r2SCAN+rVV10 run on H6K2PtS6 (space group P-3) finished: average Bader volume of K = 22.6 Å^3, average Bader volume of Pt = 15.8 Å^3, average Bader volume of H = 6.6 Å^3, average Bader volume of S = 28.9 Å^3
r2SCAN+rVV10 run on Bi3SnY4 (space group Pm-3m) finished: average Bader volume of Y = 17.6 Å^3, average Bader volume of Sn = 43.6 Å^3, average Bader volume of Bi = 44.2 Å^3
r2SCAN meta-GGA run on Cu8In3Zr (space group P3m1) finished: average Bader volume of Zr = 14.4 Å^3, average Bader volume of Cu = 13.4 Å^3, average Bader volume of In = 18.1 Å^3
r2SCAN meta-GGA run on ScFe2GeC (space group Cmcm) finished: average Bader volume of Sc = 10.3 Å^3, average Bader volume of Fe = 12.1 Å^3, average Bader volume of Ge = 17.3 Å^3, average Bader volume of C = 13.5 Å^3
r2SCAN meta-GGA run on Rb (space group I4/mmm) finished: average Bader volume of Rb = 94.8 Å^3
r2SCAN+rVV10 run on Bi3Sr2Zn2 (space group Cmcm) finished: average Bader volume of Sr = 21.4 Å^3, average Bader volume of Zn = 19.0 Å^3, average Bader volume of Bi = 41.4 Å^3
r2SCAN meta-GGA run on F12RuTl6 (space group P-1) finished: average Bader volume of Tl = 28.1 Å^3, average Bader volume of Ru = 10.8 Å^3, average Bader volume of F = 15.5 Å^3
r2SCAN meta-GGA run on Al2CaEu2Ge4 (space group C2/m) finished: average Bader volume of Ca = 15.5 Å^3, average Bader volume of Eu = 20.4 Å^3, average Bader volume of Al = 10.0 Å^3, average Bader volume of Ge = 32.1 Å^3
r2SCAN meta-GGA run on Ag2CaO6Se2 (space group C2/m) finished: average Bader volume of Ag = 17.8 Å^3, average Bader volume of Ca = 12.1 Å^3, average Bader volume of Se = 14.0 Å^3, average Bader volume of O = 13.8 Å^3
r2SCAN meta-GGA run on HfZrAu2Ge4 (space group P4mm) finished: average Bader volume of Hf = 14.3 Å^3, average Bader volume of Zr = 14.5 Å^3, average Bader volume of Au = 19.0 Å^3, average Bader volume of Ge = 19.3 Å^3
r2SCAN+U run on MnO8Ti3 (space group P63mc) finished: average Bader volume of Mn = 6.8 Å^3, average Bader volume of Ti = 6.9 Å^3, average Bader volume of O = 13.1 Å^3
r2SCAN+U run on F6FeNaNi (space group P-31c) finished: average Bader volume of Na = 8.4 Å^3, average Bader volume of Ni = 8.9 Å^3, average Bader volume of Fe = 7.2 Å^3, average Bader volume of F = 14.8 Å^3
r2SCAN+rVV10 run on C13H12N2O2 (space group Cc) finished: average Bader volume of C = 10.1 Å^3, average Bader volume of H = 6.2 Å^3, average Bader volume of O = 18.4 Å^3, average Bader volume of N = 12.5 Å^3
r2SCAN meta-GGA run on O8Rh3Sr2 (space group C2/m) finished: average Bader volume of Sr = 17.7 Å^3, average Bader volume of Rh = 11.5 Å^3, average Bader volume of O = 13.5 Å^3
r2SCAN meta-GGA run on Al5InSr5 (space group P-6m2) finished: average Bader volume of Sr = 22.7 Å^3, average Bader volume of In = 61.7 Å^3, average Bader volume of Al = 29.4 Å^3
r2SCAN meta-GGA run on AsHfNi5 (space group P4/mmm) finished: average Bader volume of Hf = 12.1 Å^3, average Bader volume of Ni = 12.6 Å^3, average Bader volume of As = 15.3 Å^3
r2SCAN meta-GGA run on AuZn3 (space group P63/mmc) finished: average Bader volume of Au = 20.9 Å^3, average Bader volume of Zn = 12.8 Å^3
r2SCAN meta-GGA run on Sr2AuSi2 (space group C2/m) finished: average Bader volume of Sr = 20.1 Å^3, average Bader volume of Au = 30.7 Å^3, average Bader volume of Si = 28.9 Å^3
r2SCAN meta-GGA run on AmFr5O6 (space group C2/m) finished: average Bader volume of Fr = 38.0 Å^3, average Bader volume of Am = 13.3 Å^3, average Bader volume of O = 16.4 Å^3
r2SCAN meta-GGA run on LiNbO3-type O3PbZn finished: average Bader volume of Pb = 14.2 Å^3, average Bader volume of Zn = 9.2 Å^3, average Bader volume of O = 12.5 Å^3
r2SCAN+U+rVV10 run on C4H14N2O10S2V (space group P-1) finished: average Bader volume of N = 10.2 Å^3, average Bader volume of H = 4.3 Å^3, average Bader volume of V = 7.5 Å^3, average Bader volume of C = 7.8 Å^3, average Bader volume of O = 16.4 Å^3, average Bader volume of S = 3.5 Å^3
r2SCAN meta-GGA run on AuGeSi (space group Amm2) finished: average Bader volume of Au = 27.8 Å^3, average Bader volume of Ge = 20.7 Å^3, average Bader volume of Si = 15.9 Å^3
r2SCAN meta-GGA run on BaMgScSn2 (space group I-4m2) finished: average Bader volume of Ba = 30.1 Å^3, average Bader volume of Sc = 14.9 Å^3, average Bader volume of Mg = 8.7 Å^3, average Bader volume of Sn = 48.5 Å^3
r2SCAN meta-GGA run on Ga2MgO6Sn (space group R3) finished: average Bader volume of Mg = 4.7 Å^3, average Bader volume of Ga = 7.3 Å^3, average Bader volume of Sn = 9.9 Å^3, average Bader volume of O = 12.5 Å^3
r2SCAN meta-GGA run on Al8W3 (space group C2/m) finished: average Bader volume of W = 32.3 Å^3, average Bader volume of Al = 8.4 Å^3
r2SCAN+rVV10 run on C12H14CoN4O6S2 (space group P21/c) finished: average Bader volume of Co = 8.9 Å^3, average Bader volume of C = 10.8 Å^3, average Bader volume of O = 15.8 Å^3, average Bader volume of N = 14.3 Å^3, average Bader volume of H = 4.4 Å^3, average Bader volume of S = 33.1 Å^3
r2SCAN meta-GGA run on Ca3Ga3Ge2 (space group Cmcm) finished: average Bader volume of Ca = 15.1 Å^3, average Bader volume of Ga = 27.0 Å^3, average Bader volume of Ge = 30.1 Å^3
r2SCAN+U+rVV10 run on Cl4CoK2 (space group P21/c) finished: average Bader volume of K = 21.3 Å^3, average Bader volume of Co = 12.9 Å^3, average Bader volume of Cl = 34.0 Å^3
r2SCAN meta-GGA run on Ge3Hf2Na4O12 (space group R-3c) finished: average Bader volume of Na = 9.3 Å^3, average Bader volume of Hf = 10.0 Å^3, average Bader volume of Ge = 8.0 Å^3, average Bader volume of O = 17.2 Å^3
r2SCAN meta-GGA run on YCo3 (space group R-3m) finished: average Bader volume of Y = 14.5 Å^3, average Bader volume of Co = 14.7 Å^3
r2SCAN+rVV10 run on Ba6BiI3Sb2 (space group C2/m) finished: average Bader volume of Ba = 31.6 Å^3, average Bader volume of Bi = 61.9 Å^3, average Bader volume of Sb = 60.1 Å^3, average Bader volume of I = 58.0 Å^3
r2SCAN meta-GGA run on La6Ge2Si (space group Immm) finished: average Bader volume of La = 29.1 Å^3, average Bader volume of Ge = 29.2 Å^3, average Bader volume of Si = 37.3 Å^3